1. Ge3SiO8 (space group Cmmm), +3% biaxial strain in the (001) plane, other dimensions held: DFT-PBEsol mean nearest-neighbor separation 1.850 angstrom, minimum first-shell distance around Ge 1.884 angstrom, longest Ge bond length in the first coordination shell 1.999 angstrom
2. rock-salt PbTe, uniaxial strain ε = +1.5% along [111]: GW (G0W0 from PBE) calculated min. direct gap 1.151 eV; vs experimental value: unstrained PbTe (rocksalt, Fm-3m): smallest direct gap 0.32 eV (300 K)
3. ordered Ga0.5Al0.5P (space group #115), biaxially strained by +1% in the (001) plane: PET-OMAD-S (machine-learned potential) E(ε) − E(0) 1.479 meV atom⁻¹, ⟨σ_∥⟩ (tension positive) 1.162 GPa
4. calcite-type TiBO3 (space group R-3c): DFT-r2SCAN electronic DOS in a window of about ±0.2 eV centered on the Fermi energy 0.587 states/eV per atom, spin polarization near the Fermi level 100 %, maximum site-projected spin moment 0.920 Bohr magnetons
5. Ge, at 1.5 GPa: GW (G0W0 from PBE) calculated min. direct gap 1.291 eV
6. Ba2BiTaO6 (space group R-3), +3% biaxial strain in the (10-10) plane, other dimensions held: DFT-PBEsol mean nearest-neighbor separation 2.207 angstrom, minimum first-shell distance around Ta 2.013 angstrom, longest Ta bond length in the first coordination shell 2.023 angstrom
7. Ni2PdIn3 (space group #65), at 6 GPa: DFT-r2SCAN unit cell dimension a 5.339 angstrom, cell length b 9.066 angstrom, cell parameter along the c axis 4.307 angstrom, calculated density 9.051 g/cm³, mean nearest-neighbor separation 2.616 angstrom, minimum first-shell distance around Pd 2.630 angstrom
8. SnGeHf2O8 (space group #35), at 2 GPa: DFT-PBE longest Ge bond length in the first coordination shell 1.947 angstrom, volumetric change -0.982 %
9. TaNbV2O10 (space group #38), biaxially strained by +2% in the (001) plane: PW91 (remark: doubtful) electron band mass 1.15 m0
10. Ge2ZrTiO6 (space group #123): DFT-PBE V/N 13.0 Å³/atom
11. Mg8S4Se3Te (space group #156), biaxially strained by +0.75% in the (0001) plane: DFT (LDA) calculated min. direct gap 0.956 eV
12. ordered Ge0.125Si0.875C (space group #8), lattice parameters set to SnSi7C8 values: GFN1-xTB (tight binding) hole effective mass (harmonic mean over directions) 1.075 m0
13. PbGe9 (space group #44), uniaxial strain ε = -1.5% along [100]: LAK electronic DOS in a window of about ±0.2 eV centered on the Fermi energy 0.043 states/eV per atom
14. Ti3W3Ru7 (space group R3m): DFT-PBEsol electronic DOS in a window of about ±0.4 eV centered on the Fermi energy 1.188 states/eV per atom
15. RuCo2NiSi8 (space group P4/mmm): SevenNet-l3i5 (machine-learned potential) formation energy from the elements -0.44 eV per atom
16. ZrTa3Si4 (space group Pmmm): DFT-r2SCAN V/N 16.2 Å³/atom